Computed values

r²SCAN+U predicts that Na2NiTiO4 (sodium nickel titanium oxide) (Pmma) (element: Na) has a binding energy averaged over all Na atoms in the crystal of 3.64 eV atom⁻¹, an average voltage for complete sodium deintercalation of 3.64 V, a volume change upon sodium uptake relative to the sodium-free structure of 23.0 %, an energy of the fully Na-extracted structure relative to competing phases of 224 meV per atom and a specific energy as a positive electrode material in sodium cells of 901 Wh/kg.

DFT-r2SCAN gives NaSrFeF6 (sodium strontium iron fluoride) (P2_12_12_1) (element: Na) a binding energy averaged over all Na atoms in the crystal of 5.42 eV atom⁻¹, an average voltage for complete sodium deintercalation of 5.42 V, a volume change upon sodium uptake relative to the sodium-free structure of 7.0 %, an energy of the fully Na-extracted structure relative to competing phases of 8 meV per atom and a specific energy as a positive electrode material in sodium cells of 518 Wh/kg.

r²SCAN+U gives NaYNiRuO6 (P2_1) (element: Na) a binding energy averaged over all Na atoms in the crystal of 3.69 eV atom⁻¹, an average voltage for complete sodium deintercalation of 3.69 V, a volume change upon sodium uptake relative to the sodium-free structure of 4.1 %, an energy of the fully Na-extracted structure relative to competing phases of 66 meV per atom and a maximum strain on full Na extraction of 3.5 %.

DFT-r2SCAN predicts that NaCu(SO4)F (C2/c) has a binding energy averaged over all Na atoms in the crystal of 4.91 eV atom⁻¹, a volume change upon sodium uptake relative to the sodium-free structure of 15.9 %, an average voltage for complete sodium deintercalation of 4.91 V, an energy of the fully Na-extracted structure relative to competing phases of 59 meV per atom and an energy above the convex hull with all sodium removed of 59 meV per atom.

r²SCAN+U gives Na2MnGeO4 (Pc) (element: Na) a binding energy averaged over all Na atoms in the crystal of 2.72 eV atom⁻¹, an average voltage for complete sodium deintercalation of 2.72 V, a volume change upon sodium uptake relative to the sodium-free structure of 78.9 %, an energy of the fully Na-extracted structure relative to competing phases of 85 meV per atom and an energy above the convex hull with all sodium removed of 85 meV per atom.

DFT-r2SCAN gives post-perovskite NaNiF3 (element: Na) a binding energy averaged over all Na atoms in the crystal of 5.32 eV atom⁻¹, an average voltage for complete sodium deintercalation of 5.32 V, a volume change upon sodium uptake relative to the sodium-free structure of 14.9 %, an energy of the fully Na-extracted structure relative to competing phases of 80 meV per atom and a specific energy as a positive electrode material in sodium cells of 1028 Wh/kg.

DFT-r2SCAN gives NaFeF3 (sodium iron fluoride) (Cmcm) (element: Na) a binding energy averaged over all Na atoms in the crystal of 2.97 eV atom⁻¹, an average voltage for complete sodium deintercalation of 2.97 V, a volume change upon sodium uptake relative to the sodium-free structure of 7.2 %, an energy of the fully Na-extracted structure relative to competing phases of 97 meV per atom and an average deinsertion voltage Vav (100% of Na removed) of 2.97 V.

DFT-r2SCAN predicts that NaMnB2O5 (C2/c) (element: Na) has a binding energy averaged over all Na atoms in the crystal of 3.46 eV atom⁻¹, an average voltage for complete sodium deintercalation of 3.46 V, a volume change upon sodium uptake relative to the sodium-free structure of 15.7 %, an energy of the fully Na-extracted structure relative to competing phases of 87 meV per atom and an average deinsertion voltage Vav (100% of Na removed) of 3.46 V.

r²SCAN+U gives NaTiV2O6 (sodium titanium vanadium oxide) (C2/m) (element: Na) a binding energy averaged over all Na atoms in the crystal of 2.19 eV atom⁻¹, an average voltage for complete sodium deintercalation of 2.19 V, a volume change upon sodium uptake relative to the sodium-free structure of 2.1 %, an energy of the fully Na-extracted structure relative to competing phases of 20 meV per atom and a maximum strain on full Na extraction of 1.6 %.

DFT-r2SCAN predicts that Na2NiP2O7 (P-1) (element: Na) has a binding energy averaged over all Na atoms in the crystal of 4.38 eV atom⁻¹, an average voltage for complete sodium deintercalation of 4.38 V, a volume change upon sodium uptake relative to the sodium-free structure of 16.4 %, an energy of the fully Na-extracted structure relative to competing phases of 110 meV per atom and a specific energy as a positive electrode material in sodium cells of 843 Wh/kg.

DFT-r2SCAN gives Na2Mn(SO4)F2 (P-1) (element: Na) a binding energy averaged over all Na atoms in the crystal of 4.03 eV atom⁻¹, an average voltage for complete sodium deintercalation of 4.03 V, a volume change upon sodium uptake relative to the sodium-free structure of 22.9 %, an energy of the fully Na-extracted structure relative to competing phases of 35 meV per atom and a specific energy as a positive electrode material in sodium cells of 918 Wh/kg.

r²SCAN+U predicts that Na2Mn9O18 (sodium manganese oxide) (Pbam) (element: Na) has a binding energy averaged over all Na atoms in the crystal of 3.90 eV atom⁻¹, an average voltage for complete sodium deintercalation of 3.90 V, a volume change upon sodium uptake relative to the sodium-free structure of 12.3 % and an energy of the fully Na-extracted structure relative to competing phases of 104 meV per atom.

HSEsol predicts that NaZnP (P4/nmm) (element: Na) has a binding energy averaged over all Na atoms in the crystal of 2.04 eV atom⁻¹, an average voltage for complete sodium deintercalation of 2.04 V, a volume change upon sodium uptake relative to the sodium-free structure of 65.5 %, an energy of the fully Na-extracted structure relative to competing phases of 571 meV per atom and a theoretical electronic band gap of the fully Na-deintercalated structure of 0.00 eV.

DFT-r2SCAN gives Na2CoTiO4 (sodium cobalt titanium oxide) (P2/c) (element: Na) a binding energy averaged over all Na atoms in the crystal of 3.01 eV atom⁻¹, an average voltage for complete sodium deintercalation of 3.01 V, a volume change upon sodium uptake relative to the sodium-free structure of 28.9 %, an energy of the fully Na-extracted structure relative to competing phases of 187 meV per atom and a specific energy as a positive electrode material in sodium cells of 744 Wh/kg.

DFT-r2SCAN predicts that NaFeGeF7 (Imma) (element: Na) has a binding energy averaged over all Na atoms in the crystal of 3.62 eV atom⁻¹, an average voltage for complete sodium deintercalation of 3.62 V, a volume change upon sodium uptake relative to the sodium-free structure of 17.1 %, an energy of the fully Na-extracted structure relative to competing phases of -3 meV per atom and an average deinsertion voltage Vav (100% of Na removed) of 3.62 V.

r²SCAN+U gives NaMnO2 (Pmmn) (element: Na) a binding energy averaged over all Na atoms in the crystal of 3.28 eV atom⁻¹, an average voltage for complete sodium deintercalation of 3.28 V, a volume change upon sodium uptake relative to the sodium-free structure of 35.7 %, an energy of the fully Na-extracted structure relative to competing phases of 193 meV per atom and an average deinsertion voltage Vav (100% of Na removed) of 3.28 V.